First-principles data

Q: What does HSE give for Pb2US4Br (C2/m)?
A: The theoretical band gap is 1.76 eV.

Task: estimate the r2SCAN+rVV10 result for Cs6SI2Cl2 (C2/m).
Answer: theoretical band gap 2.09 eV